{"formula": "am-InGaZnO4", "case": "O atom (bonded to 1 In and 2 Ga; 3.17 Å from the defect) at an O vacancy holding one H (charge +1; as H on metal; the missing O was bonded to 3 In and 1 Ga; nearest metals In at 1.9 Å, In at 2.1 Å, Ga at 2.4 Å, In at 2.4 Å and Ga at 3.3 Å)", "xc": "HSE06 on r2SCAN geometries", "remark": "such values missed their lab check; a learned potential made the glass; includes a lasting rearrangement of the glass", "C_Q (e²qQ/h) of ¹⁷O [MHz]": 5.22}